## ZnO, Sn_Zn, charge +1, spin 1/2, about C3v symmetry, nucleus: Zn with 4 O at 1.94 to 2.05 Å, 3.29 Å from the atom with the most spin, mean of 3 alike
r2SCAN on HSE06 geometries results
remark: probably depends on the cell's size
⁶⁷Zn electric quadrupole coupling e²qQ/h: 18.0 MHz
local spin population from Voronoi analysis: 0.009 electrons

## ZnGaInO4 (P2/m), Zn_Ga, Ga and Zn ordered in rows, charge +1, spin 1, about Cs symmetry, nucleus: Zn with 5 O at 1.93 to 2.18 Å, part of the defect, 2.07 Å from the atom with the most spin
hybrid DFT (HSE06) results
remark: the sign means little, as η is near 1
⁶⁷Zn electric quadrupole coupling e²qQ/h: -18.9 MHz
asymmetry parameter η: 0.98